optB88-vdW predicts that neutral V_C (next to 2 Hf and 4 Ti) in Hf₃Ti₂C₂N₃ (space group Imm2) (vs. pure elements, 50 atoms/cell) (remark: doubtful: it includes the strain energy of another functional's geometry) has a formation energy of 1.4 eV.
rev-vdW-DF2 gives neutral V_Al (12-fold site) in Ca₂Ga₂Al₅ (space group P4/mmm) (vs. pure elements, 36 atoms/cell) (remark: doubtful: it includes the strain energy of another functional's geometry) a formation energy of 0.5 eV.
GGA-PBEsol gives neutral V_Ta (site 2 of 3) in Ta₃NbC (space group P1̄) (vs. pure elements, 30 atoms/cell) a formation energy of 4.4 eV.
GGA-PBEsol gives neutral Mg_Cu in Mg₃PdCu (space group Cmcm) (vs. pure elements, 30 atoms/cell) a formation energy of 0.2 eV.
PET-OMat-S (machine-learned potential) gives neutral V_In (site 7 of 7) in In₇GaAs₅Sb₃ (space group Pm) (vs. pure elements, 32 atoms/cell) a formation energy of 2.2 eV.
HSE06 predicts that neutral Si_Zn in CaAgZnSi₂ (space group I4̄m2) (vs. pure elements, 25 atoms/cell) (remark: doubtful: it includes the strain energy of another functional's geometry) has a formation energy of 1.2 eV.
GGA-PBEsol gives neutral V_Sr in Sr₂Ag₄ZnAl₃ (space group P4̄m2) (vs. pure elements, 40 atoms/cell) a formation energy of 3.2 eV.
SevenNet-0+D3(BJ) (machine-learned potential) gives neutral V_Cu in Cu₂TeBr₆ (space group R3̄) (vs. pure elements, 36 atoms/cell) a formation energy of 0.0 eV.
HSE06 predicts that neutral V_Fe (site 1 of 3) in Sr₄Fe₃IrSi₄ (space group P4̄m2) (vs. pure elements, 24 atoms/cell) (remark: doubtful: it includes the strain energy of another functional's geometry) has a formation energy of 0.3 eV.
GGA-PBEsol gives neutral Bᵢ in Zr₅CN₄ (space group Immm) (vs. pure elements, 30 atoms/cell) a formation energy of 3.8 eV.
PET-MAD-S 1.6 (machine-learned potential) gives neutral V_Sc (5-fold site) in Sc₈P₃Te₃S (space group R3̄m) (vs. pure elements, 30 atoms/cell) a formation energy of 2.0 eV.
GGA-PBEsol gives neutral Zn_Mg (site 3 of 3) in Mg₅CuZn₄ (space group P4/mmm) (vs. pure elements, 40 atoms/cell) a formation energy of 0.0 eV.
MS1 gives neutral Mg_Au in CaMg₄Au₂ (space group P4₂/mnm) (vs. pure elements, 28 atoms/cell) (remark: doubtful: it includes the strain energy of another functional's geometry) a formation energy of 2.4 eV.
PET-OMat-S (machine-learned potential) predicts that neutral V_P (4-fold site) in Y₂MnNi₄P₃ (space group P4̄m2) (vs. pure elements, 40 atoms/cell) has a formation energy of 3.7 eV.
r²SCAN+SOC predicts that a neutral W-on-Ta antisite in TaW2Mo (space group Immm) (36-atom cell, from the pure elements) (remark: doubtful: it includes the strain energy of another functional's geometry) has a formation energy of 0.4 eV.
r²SCAN+D3(BJ)-ATM predicts that neutral V_Cd in BeCdSSe (space group P3m1) (vs. pure elements, 36 atoms/cell) has a formation energy of 1.9 eV.